{"compound": "ordered In0.25Al0.75As", "space_group": "No. 6", "method": "PET-OMAD-S (machine-learned potential)", "Debye temperature from elastic wave velocities [K]": 316.1}
{"compound": "BiIrP", "space_group": "No. 14", "method": "PET-OMat-S (machine-learned potential)", "Debye temperature from elastic wave velocities [K]": 296.2}
{"compound": "BeZnPb2Sb2As2", "space_group": "P1", "method": "PET-MAD-S 1.6 (machine-learned potential)", "Debye temperature from elastic wave velocities [K]": 213.1}
{"compound": "ZrAuGe", "space_group": "P-6m2", "method": "HSE06", "Debye temperature from elastic wave velocities [K]": 267.5}
{"compound": "BaFeAsO6", "space_group": "P312", "method": "PBEsol", "remark": "not the ground state", "Debye temperature from elastic wave velocities [K]": 432.1}
{"compound": "B2CS", "space_group": "No. 122", "method": "LDA", "Debye temperature from elastic wave velocities [K]": 1347}
{"compound": "TiGe2O6", "space_group": "No. 162", "method": "PBEsol", "Debye temperature from elastic wave velocities [K]": 776.3}
{"compound": "Y6Zn4InGa", "space_group": "C2/m", "method": "PBEsol", "Debye temperature from elastic wave velocities [K]": 291.0}
{"compound": "LiAgTaNbO6", "space_group": "R3", "method": "LDA", "Debye temperature from elastic wave velocities [K]": 450.4}
{"compound": "ZrBa2Li2Se5", "space_group": "No. 12", "method": "PET-OMat-S (machine-learned potential)", "Debye temperature from elastic wave velocities [K]": 214.0}
{"compound": "W3VC4", "space_group": "Pmm2", "method": "PBEsol", "Debye temperature from elastic wave velocities [K]": 648.7}
{"compound": "TaVC2", "space_group": "Pmmn", "method": "r2SCAN", "Debye temperature from elastic wave velocities [K]": 695.1}
{"compound": "Sc4CSe3", "space_group": "No. 65", "method": "PBEsol", "Debye temperature from elastic wave velocities [K]": 464.7}
{"compound": "AuF", "space_group": "I41/amd", "method": "PBEsol", "Debye temperature from elastic wave velocities [K]": 116.6}
{"compound": "Zn7S6Se", "space_group": "R3m", "method": "PBEsol", "Debye temperature from elastic wave velocities [K]": 341.6}
{"compound": "K2BaCd2O4", "space_group": "C2/m", "method": "PBEsol", "Debye temperature from elastic wave velocities [K]": 270.2}